Calculated properties

gas-phase reaction SnMe3(SMe) → SnMe3 + SMe by PBE0-D3(BJ) → Sn-S distance to the leaving ligand in the reactant 2.415 Å, total Wiberg-Mayer bond order to the leaving ligand 0.88, relaxed force constant of the bond that breaks 181 N/m, Bader charge on the leaving ligand in the reactant -0.49 e, electronic dissociation energy to unrelaxed fragments 311 kJ/mol
gas-phase reaction SnH3(SMe) → SnH3 + SMe by PBE0-D3(BJ) → Sn-S distance to the leaving ligand in the reactant 2.396 Å, total Wiberg-Mayer bond order to the leaving ligand 0.94, relaxed force constant of the bond that breaks 195 N/m, Bader charge on the leaving ligand in the reactant -0.43 e, electronic dissociation energy to unrelaxed fragments 293 kJ/mol
the gas-phase reaction SnH3(SH) → SnH3 + SH by PBE0-D3(BJ) → Sn-S distance to the leaving ligand in the reactant 2.408 Å, total Wiberg-Mayer bond order to the leaving ligand 0.94, relaxed force constant of the bond that breaks 190 N/m, Bader charge on the leaving ligand in the reactant -0.46 e, electronic dissociation energy to unrelaxed fragments 314 kJ/mol